DFT results

1. C at the (11-24)[1-100] symmetric tilt grain boundary in hcp Ru, 1.55 solute atoms per nm²: DFT-PBEsol (remark: the same calculation in r2SCAN missed its lab check) segregation energy at the most favorable segregation site, referenced to the lowest-energy bulk Ru site (negative means segregation is favorable) -1.47 eV